{"compound": "SnCuLu", "space_group": "P63mc", "system": "+1.6% (10-10) biaxial strain", "method": "r2SCAN", "D(E) averaged from about 0.2 eV below to about 0.2 eV above E_F [states/eV per atom]": 0.128, "strain-induced change in total energy [meV atom⁻¹]": 4.761, "average in-plane stress (tensile positive) [GPa]": 2.590}
{"compound": "ordered Hf0.5Zr0.5Mo2N3", "space_group": "P3m1", "system": "(0001) plane strained biaxially by +1.6%, remaining dimensions unchanged", "method": "PBE", "mean nearest-neighbour (NN) spacing [Å]": 2.227, "shortest bond length from Mo to its first coordination sphere [Å]": 2.202, "longest Mo–X distance (X = first-shell neighbor) [Å]": 2.239}
{"compound": "GaZnAg2Li4", "space_group": "R3m", "method": "MACE-MPA-0 (machine-learned potential)", "atomic volume [Å3/atom]": 16}
{"compound": "NbReGe2Si2", "space_group": "Cm", "system": "+1% biaxial strain in the (001) plane, other dimensions held", "method": "PBE", "calculated band gap [eV]": 0.0}
{"compound": "rock-salt LiCl", "space_group": "Fm-3m", "system": "+2.4% biaxial strain in the (110) plane", "method": "rSCAN", "electron effective mass m* [m_e]": 0.47}
{"compound": "ordered MnS0.5Te0.5", "space_group": "R3m", "method": "PW91", "net spin moment [μB/atom]": 2.4}
{"compound": "Bi2Au3PS6", "space_group": "P-3m1", "method": "SevenNet-l3i5 (machine-learned potential)", "formation energy per atom [eV per atom]": 0.1}
{"compound": "Ta2NbN3", "space_group": "R32", "method": "LDA", "atomic volume [Å3/atom]": 10}
{"compound": "NaSH (sodium hydrogen sulfide)", "space_group": "Pbcm", "method": "PET-OMAD-S+D3(BJ) (machine-learned potential)", "atomic volume [Å3/atom]": 15}
{"compound": "HgZn4S5", "space_group": "R3m", "method": "PBEsol", "formation energy per atom [eV per atom]": -0.7}
{"compound": "In3P2As", "space_group": "Cm", "system": "-1% (001) biaxial strain", "method": "GFN1-xTB (tight binding)", "strain-induced change in total energy [meV atom⁻¹]": 1.676, "average in-plane stress (tensile positive) [GPa]": -0.996}
{"compound": "ordered Hf0.25Ti0.75O2", "space_group": "P2", "method": "WC", "remark": "doubtful: it includes the strain energy of another functional's geometry", "formation energy per atom [eV per atom]": -3.2}
{"compound": "CoRh", "space_group": "Cmmm", "method": "PW91", "net spin moment [μB/atom]": 1.2}
{"compound": "FeB2", "space_group": "Pnma", "system": "-2% biaxial strain in the (010) plane", "method": "r2SCAN", "remark": "without LO-TO splitting", "highest-frequency Γ mode without LO–TO splitting [cm^-1]": 950}
{"compound": "SiC", "space_group": "P-6m2", "system": "+1% uniaxial strain along [1-100]", "experiment": "unstrained SiC (phase not stated): electron mass 0.6 m_e (mean value)", "method": "GFN1-xTB (tight binding)", "electron effective mass m* [m_e]": 0.84}
{"compound": "NiRhMn2As2", "space_group": "Pm", "method": "PBE", "net spin moment [μB/atom]": 1.1}
{"compound": "B2PN", "system": "2D form, -0.8% uniaxial strain along the shortest lattice vector", "method": "PBEsol", "remark": "doubtful: the differences between the cells may be largely numerical noise or rounding", "electron effective mass m* [m_e]": 0.56}
{"compound": "CuO (copper(II) oxide)", "space_group": "P42/mmc", "system": "-1.2% uniaxial strain parallel to [001]", "method": "CHGNet 0.3.0 (machine-learned potential)", "lowest optical phonon frequency at Γ (imaginary shown as negative) [cm^-1]": 134.7}
{"compound": "ordered Rb1.5K1.5AuO", "space_group": "P-4m2", "system": "-1.2% uniaxial strain parallel to [110]", "method": "revPBE+D3(BJ)", "calculated band gap [eV]": 0.3}
{"compound": "ordered Ga0.75Al0.25P", "space_group": "Cm", "system": "-2% (010) biaxial strain", "method": "HSE06@PBE", "calculated minimum direct band gap [eV]": 2.449}
{"compound": "AlGa2ScO6", "space_group": "R3", "method": "BLYP", "remark": "doubtful: it includes the strain energy of another functional's geometry", "formation energy per atom [eV per atom]": -2.6}
{"compound": "Pd3ZrSi2Ge2", "space_group": "Pm", "method": "PBEsol", "D(E) averaged from about 0.2 eV below to about 0.2 eV above E_F [states/eV per atom]": 0.513}
{"compound": "AgYOS", "space_group": "I-4m2", "system": "at 2 GPa", "method": "PBE", "remark": "without LO-TO splitting", "highest-frequency Γ mode without LO–TO splitting [cm^-1]": 393}
{"compound": "ZrSiTe", "space_group": "P4/nmm", "system": "-3% uniaxial strain along [110], other dimensions held", "method": "PET-OMAD-S+D3(BJ) (machine-learned potential)", "lowest optical phonon frequency at Γ (imaginary shown as negative) [cm^-1]": 101.5}
{"compound": "ordered HfSe0.75S1.25", "space_group": "Cm", "method": "PBE+D3(BJ)", "formation energy per atom [eV per atom]": -1.6}
{"compound": "PtVSe4", "system": "2D form", "method": "PBEsol", "workfunction [eV]": 5.2}
{"compound": "ordered Sn0.5Si0.5O2", "space_group": "C2", "method": "SevenNet-l3i5 (machine-learned potential)", "atomic volume [Å3/atom]": 19}
{"compound": "CdO", "space_group": "R-3m", "system": "on the lattice of MnO", "experiment": "unstrained CdO (Fm-3m): optical gap 2.3 eV", "method": "PBEsol", "remark": "doubtful", "calculated band gap [eV]": 0.0}
{"compound": "Cs2TiGe3O9", "space_group": "P63/m", "system": "-1.5% biaxial strain in the (0001) plane", "method": "PET-MAD-S 1.6 (machine-learned potential)", "strain-induced change in total energy [meV atom⁻¹]": 2.735, "average in-plane stress (tensile positive) [GPa]": -1.918}
{"compound": "SnZr2HfSe8", "space_group": "Cm", "system": "using the HfZr2SnS8 cell parameters", "method": "LAK", "calculated band gap [eV]": 0.2}
{"compound": "CsCl-type lithium auride", "method": "PBE", "D(E) averaged from about 0.2 eV below to about 0.2 eV above E_F [states/eV per atom]": 0.239}
{"compound": "Co2PtSi6", "space_group": "P-3m1", "method": "PET-OMat-S (machine-learned potential)", "C44 [GPa]": 53.21}